DFT results

We ran r2SCAN+rVV10 shifted to the HSE06 gap on tetragonal Cs2PuI5Cl (space group I4mm) and found that its long-wavelength refractive index is 2.14, its optical dielectric constant is 4.60, its n(589 nm) is 1.73, its long-wavelength refractive-index anisotropy is 0.048, its Δn at 589 nm is 0.277 and its lowest photon energy with direct absorption coefficient α_dir ≥ 1 μm⁻¹ is 1.51 eV. When orthorhombic CoCu14Al (space group Amm2) is calculated with r2SCAN, the average Co Bader charge is -0.30 e, the average Cu Bader charge is -0.10 e and the average Al Bader charge is 1.72 e. When triclinic C16H16CoN2O4 (space group P-1) is calculated with r2SCAN+rVV10, the me* at 7° from [011] is 1.1 m₀, the effective electron mass at 18° to the a* axis is 3.7 m₀ and the me* at 8° from [1−11] is 8.2 m₀. When cubic ZrRhPdZn (space group F-43m) is calculated with r2SCAN, the interband imaginary permittivity ε″ at 3 eV is 17 and the interband imaginary permittivity ε″ at 5 eV is 13. When trigonal CdTc2O8 (space group P-3m1) is calculated with r2SCAN+rVV10 shifted to the HSE06 gap, the refractive index at 589 nm (E ⊥ c) is 2.18 and the nc(589 nm) is 2.17. We ran r2SCAN on Ca2P6O17 (space group P21) and found that its distance between the nearest phosphorus and oxygen atoms is 1.46 Å and its distance between the nearest calcium and oxygen atoms is 2.25 Å. When rhombohedral RbPaCl6 (space group R-3m) is calculated with r2SCAN+rVV10, the average Rb Bader charge is 0.90 e, the average Pa Bader charge is 2.67 e and the average Cl Bader charge is -0.60 e. We ran r2SCAN+rVV10 on monoclinic C14H21BrO3 (space group P2_1) and found that its average QTAIM atomic volume of C is 7.3 Å^3, its average QTAIM atomic volume of H is 6.1 Å^3, its average QTAIM atomic volume of O is 13.5 Å^3 and its average QTAIM atomic volume of Br is 33.6 Å^3. When orthorhombic Y17Mg11Pt8 (space group Pmmm) is calculated with r2SCAN, the average QTAIM atomic volume of Y is 19.2 Å^3, the average QTAIM atomic volume of Mg is 25.0 Å^3 and the average QTAIM atomic volume of Pt is 38.3 Å^3. When NiGeTeO6 (space group P-31c) is calculated with HSE06, the calculated direct band gap is 4.47 eV and the calculated fundamental gap including spin–orbit effects is 4.05 eV. We ran r2SCAN+rVV10 shifted to the HSE06 gap on orthorhombic Cs2RbAlAs2 (space group Ibam) and found that its calculated absorption onset relative to the band gap is 0.49 eV, its lowest photon energy with direct absorption coefficient α_dir ≥ 10 μm⁻¹ is 2.31 eV, its direct absorption coefficient at 589 nm is 8.0 per μm and its ideal solar cell efficiency for a 0.5 μm thick absorber with direct absorption only is 18.7 %. We ran r2SCAN+rVV10 on neptunium-237 Mössbauer spectra of orthorhombic CsLiNpSe3 (space group Cmcm) and found that its neptunium isomer shift referenced to NpAl2 is 0.00 mm/s. We ran r2SCAN on tetragonal NbPd2Pt9 (space group P4/mmm) and found that its real part ε1 of the complex permittivity for 633 nm light is -16 and its absorptive part ε2 of the complex permittivity for 633 nm light is 28. When tetragonal FeRu2O6 (space group P4_2/mnm) is calculated with r2SCAN+U, the G-modulus is 99.1 GPa, the modulus of elasticity in tension is 260 GPa, the ν is 0.31, the calculated density is 6.21 g/cm^3, the incompressibility K is 229 GPa and the universal elastic anisotropy index is 2.0. When orthorhombic ZrCo5B2 (space group Immm) is calculated with r2SCAN, the compression modulus is 212 GPa. We ran r2SCAN+rVV10 on tetragonal Ra2H2Te (space group I4/mmm) and found that its electron density-of-states effective mass is 0.49 m₀, its electron effective density of states (Nc) at 300 K is 8.6e+18 cm⁻³, its energy difference between the first and second conduction bands is 1.39 eV, its effective mass of a hole (m*h) is 2.2 m₀, its valence-band density-of-states effective mass is 9.0 m₀ and its effective density of states in the valence band at 300 K is 6.7e+20 cm⁻³.